First-principles data

Crystal, Symmetry, Case, Theory, Work function [eV]
palladium(IV) oxide, No. 205, (111) face, r2SCAN+rVV10, 7.27
W3Nb, No. 223, (111) face, DFT (r2SCAN), 4.10
Cs3Ag2, C2/m, (112) surface, DFT (PBEsol), 2.43
Mo3Al2N6, No. 193, (0001) face, r2SCAN+rVV10, 3.38
GaZnBa4N4, No. 65, (100) face, r2SCAN+rVV10, 1.89
tetrapalladium sulfide, No. 114, (102) face, DFT (r2SCAN), 4.98
AuCu2, No. 65, (131) face, DFT (r2SCAN), 4.92
PtMgTeO6, No. 102, (110) face, DFT (r2SCAN), 7.05
GaNb12Ge3, No. 202, (211) face, DFT (r2SCAN), 3.83
GaPd5As, No. 123, (113) face, DFT (r2SCAN), 4.85
zirconium tritelluride, No. 63, (010) face, r2SCAN+D4, 4.20
B19 IrMo, -, (100) face, DFT (r2SCAN), 4.81
Mo2B, Fddd, (112) surface, DFT (r2SCAN), 4.23
MgTiB4, Pmmm, (031) surface, DFT (r2SCAN), 4.05
YGe2, No. 141, (105) face, DFT (PBEsol), 4.01
Au2Ba, No. 191, (10-12) face, r2SCAN+rVV10, 3.01
PtNiCo, No. 44, (110) face, DFT (r2SCAN), 5.11
BiRbO3, No. 221, (310) face, DFT (r2SCAN), 5.92
Ni2CuO4, No. 227, (310) face, DFT (r2SCAN), 5.73
Al3Pd5, No. 55, (041) face, DFT (r2SCAN), 4.85
Y3Se2S, No. 71, (130) face, DFT (r2SCAN), 2.56
Fe6Be3Ga2Si5, P4/mmm, (112) surface, DFT (PBEsol), 4.84
AgRhY2, No. 225, (111) face, DFT (PBEsol), 3.18
Nb3ScBa4O12, No. 229, (100) face, DFT (r2SCAN), 1.62